TiVC2 [P63/mmc], (11-20) surface, 7.4 Å film / DFT (PBEsol) / D(E) averaged from about 0.2 eV below to about 0.2 eV above E_F 0.552 states/eV per atom / DOS spin polarization near E_F 40.30 % / maximum atom-resolved spin moment 0.654 μB
Ba2Mg3Pt2 [C2/m] / DFT (r2SCAN) / D(E) averaged from about 0.2 eV below to about 0.2 eV above E_F 0.453 states/eV per atom
Cu1 Si4 Ti4 (010) surface [C2/m], 7.2 Å thick / DFT (LDA) / D(E) averaged from about 0.2 eV below to about 0.2 eV above E_F 0.987 states/eV per atom
As1 Fe1 Mn1 [F-43m] / MS-PBEl (remark: doubtful) / D(E) averaged from about 0.2 eV below to about 0.2 eV above E_F 0.551 states/eV per atom / average electron speed at the Fermi level 1.352 10⁵ m/s / DOS spin polarization near E_F 99.46 % / maximum atom-resolved spin moment 2.775 μB; vs experimental value: As1 Fe1 Mn1 (Cu2Sb type, P4/nmm): ordered moment = 3.6 μB (for Mn, M(II) site, mainly Mn)
Cu1 K2 O2 (100) surface [I4/mmm], 7.7 Å thick / DFT (LDA) / D(E) averaged from about 0.2 eV below to about 0.2 eV above E_F 1.573 states/eV per atom / maximum atom-resolved spin moment 0.000 μB
Co1 Ge2 Ru1 Sr1 (100) surface [I-4m2], 6.2 Å thick / hybrid DFT (HSE06) / D(E) averaged from about 0.2 eV below to about 0.2 eV above E_F 0.257 states/eV per atom
Hf1 N4 Nb1 Zr2 [R3m] / DFT (r2SCAN) / D(E) averaged from about 0.2 eV below to about 0.2 eV above E_F 0.354 states/eV per atom
Au1 Nb1 Pt1 (010) surface [Cmcm], 14.9 Å thick / mBEEF / D(E) averaged from about 0.2 eV below to about 0.2 eV above E_F 0.620 states/eV per atom
Pt1 Rh8, (110) film, ~11 Å slab cut parallel to {100} of the cubic parent structure, with Co occupying the outermost Rh sites / DFT (r2SCAN) / D(E) averaged from about 0.2 eV below to about 0.2 eV above E_F 0.971 states/eV per atom / DOS spin polarization near E_F -24.74 % / maximum atom-resolved spin moment 2.255 μB
Nb1 Rh1, (001) film, thickness: approx. 11 Å / hybrid DFT (HSE06) / D(E) averaged from about 0.2 eV below to about 0.2 eV above E_F 0.571 states/eV per atom
Cu1 Ge2 Sc2 (010) surface [C2/m], 8.1 Å thick / DFT (r2SCAN) / D(E) averaged from about 0.2 eV below to about 0.2 eV above E_F 0.712 states/eV per atom
As1 Ge1 Nb1 [P4/nmm] / DFT (r2SCAN) / D(E) averaged from about 0.2 eV below to about 0.2 eV above E_F 0.284 states/eV per atom
Mn2Ga2Sn, (0001) film, about 15 Å thick (on the ordered crystal's own axes) / DFT (r2SCAN) / D(E) averaged from about 0.2 eV below to about 0.2 eV above E_F 0.623 states/eV per atom / DOS spin polarization near E_F -38.60 % / maximum atom-resolved spin moment 3.528 μB
Au1 Cu1 Zn2 (100) surface [Pmmn], 8.8 Å thick / r²SCAN+D3(BJ)-ATM (remark: doubtful) / D(E) averaged from about 0.2 eV below to about 0.2 eV above E_F 0.375 states/eV per atom
ScIrBi [F-43m] / hybrid DFT (HSE06) / D(E) averaged from about 0.2 eV below to about 0.2 eV above E_F 0.648 states/eV per atom / average electron speed at the Fermi level 5.225 10⁵ m/s
Hf3Mn2Pd [P4/mmm], (110) surface, 9.0 Å film / AM05 / D(E) averaged from about 0.2 eV below to about 0.2 eV above E_F 1.049 states/eV per atom / DOS spin polarization near E_F -15.45 %
Cr1 Fe1 Si2 Y1 (100) surface [I-4m2], 7.7 Å thick / WC / D(E) averaged from about 0.2 eV below to about 0.2 eV above E_F 0.658 states/eV per atom / DOS spin polarization near E_F -10.50 % / maximum atom-resolved spin moment 2.896 μB
Ba2Al [C2/m], (010) surface, 9.1 Å film / DFT (LDA) / D(E) averaged from about 0.2 eV below to about 0.2 eV above E_F 1.280 states/eV per atom
Ga4 Mn2 Y1 (101) surface [I4/mmm], 8.0 Å thick / HSEsol / D(E) averaged from about 0.2 eV below to about 0.2 eV above E_F 0.371 states/eV per atom / DOS spin polarization near E_F -14.11 % / maximum atom-resolved spin moment 4.375 μB
Fe2 Np1 Si2 [I4/mmm] / DFT (LDA) / D(E) averaged from about 0.2 eV below to about 0.2 eV above E_F 2.277 states/eV per atom / DOS spin polarization near E_F 71.39 % / maximum atom-resolved spin moment 2.937 μB
Ir2Zn2B [P4/mbm], (100) surface, 11.3 Å film / DFT (LDA) (remark: doubtful) / D(E) averaged from about 0.2 eV below to about 0.2 eV above E_F 0.405 states/eV per atom
C40 niobium disilicide (0001) surface [P6222], 8.8 Å thick / r²SCAN+rVV10 / D(E) averaged from about 0.2 eV below to about 0.2 eV above E_F 0.721 states/eV per atom
Ge1 Ni1 Pd5 Si2 (010) surface [Amm2], 22.5 Å thick / r²SCAN+rVV10 / D(E) averaged from about 0.2 eV below to about 0.2 eV above E_F 0.216 states/eV per atom
Hf2In5 [P4/mbm], (100) surface, 5.1 Å film / DFT (PBEsol) / D(E) averaged from about 0.2 eV below to about 0.2 eV above E_F 0.756 states/eV per atom